Computed values

We ran HSE06 hybrid DFT on a neutral Ir vacancy (site 1 of 3) in Ta3Ir5 [Cmmm] (32-atom cell, Ir-rich) (remark: doubtful: it includes the strain energy of another functional's geometry) and found that its formation energy E_f is 2.37 eV. We ran HSE06 hybrid DFT on a neutral N vacancy (site 1 of 5) in scandium indium gallium nitride (Sc3In3Ga2N8) [C2/m] (48-atom cell, chemical potentials of the pure elements) (remark: doubtful: it includes the strain energy of another functional's geometry) and found that its formation energy E_f is 2.66 eV. We ran r2SCAN+rVV10 on a neutral O vacancy (next to 1 Sn and 2 Zn) in tin zinc oxide (Sn2ZnO3) [Pmn21] (24-atom cell, chemical potentials of the pure elements) and found that its formation energy E_f is 4.03 eV. When a neutral I vacancy (site 3 of 3) in sodium lithium iodide (Na4LiI5) [R-3m] (30-atom cell, chemical potentials of the pure elements) is calculated with DFT-LDA (remark: doubtful: it includes the strain energy of another functional's geometry), the formation energy E_f is 4.02 eV. We ran HSE06 hybrid DFT on the neutral Ga self-interstitial in Ga5N2As3 [C2] (30-atom cell, chemical potentials of the pure elements) (remark: doubtful: it includes the strain energy of another functional's geometry) and found that its formation energy E_f is 3.58 eV. When a neutral Fe vacancy in Sc-Fe-Pt compound Sc2FePt [Fm-3m] (32-atom cell, chemical potentials of the pure elements) is calculated with r2SCAN meta-GGA, the formation energy E_f is -1.50 eV. When neutral As on the In site in InGa3P3As [R3m] (32-atom cell, chemical potentials of the pure elements) is calculated with r2SCAN meta-GGA, the formation energy E_f is 1.64 eV. We ran r2SCAN+rVV10 on a neutral N vacancy (site 5 of 5) in Al3B2N5 [R3m] (40-atom cell, chemical potentials of the pure elements) and found that its formation energy E_f is 5.83 eV. When a neutral Mg vacancy (site 1 of 3) in magnesium cadmium zinc selenide (Mg3CdZn2Se6) [Cm] (36-atom cell, chemical potentials of the pure elements) is calculated with GGA-PBEsol (remark: doubtful), the formation energy E_f is 4.86 eV. When the neutral H interstitial in MgZrGe2O7 [C2] (33-atom cell, chemical potentials of the pure elements) is calculated with HSE06 hybrid DFT, the formation energy E_f is 2.61 eV. When neutral Ga on the Sc site (next to 2 Au and 5 Ga) in Sc-Au-Ga compound Sc4AuGa3 [Pmm2] (32-atom cell, chemical potentials of the pure elements) is calculated with PET-OMat-S (machine-learned potential), the formation energy E_f is 1.14 eV. We ran r2SCAN meta-GGA on neutral Rb on the Au site in rubidium magnesium gold telluride (RbMgAuTe2) [C2/m] (30-atom cell, chemical potentials of the pure elements) and found that its formation energy E_f is -1.23 eV. We ran GGA-PBEsol on neutral Cu on the Nb site in Nb-Ru-Cu compound NbRu2Cu [P4/mmm] (32-atom cell, chemical potentials of the pure elements) and found that its formation energy E_f is 2.31 eV. We ran GGA-PBEsol on a neutral Ir vacancy in Ti-Fe-Ir compound Ti2FeIr [Fm-3m] (32-atom cell, chemical potentials of the pure elements) and found that its formation energy E_f is 2.47 eV. When a neutral I vacancy (site 2 of 3) in potassium sodium iodide (KNa4I5) [Immm] (30-atom cell, chemical potentials of the pure elements) is calculated with rSCAN (remark: doubtful: it includes the strain energy of another functional's geometry), the formation energy E_f is 3.98 eV. When neutral Pt on the Hf site in Hf-Pt-Ni-Al compound Hf3Pt2NiAl3 [P31m] (27-atom cell, chemical potentials of the pure elements) is calculated with MACE-MPA-0 (machine-learned potential), the formation energy E_f is 0.71 eV.